DFT results

* near-interface In_Si in an a-SiO$_{2}$/a-InGaZnO$_{4}$ stack, 2.1 Å into the amorphous SiO2 from interface 1, at a site bonded to 4 O, Fermi level at the VBM of amorphous InGaZnO4, against tetragonal In and Si: HSE06 (remark: one site in one model; a hybrid's energy for a metal is a doubtful reference; not checked against measurements) ΔE$_{f}$, charge state 0 7.44 eV
* C$_{2}$H$_{5}$ adsorbed on the Rh(111) surface precovered with 9.9 × 10^14 F atoms/cm², 1.01 nm² cell: optB88-vdW//rev-vdW-DF2 (remark: the same calculation in rev-vdW-DF2 missed its lab check on clean surfaces) reaction energy of formation from gaseous CH$_{4}$ and gaseous H$_{2}$ 0.83 eV, weakening of adsorption relative to the clean surface (positive if weaker) -0.08 eV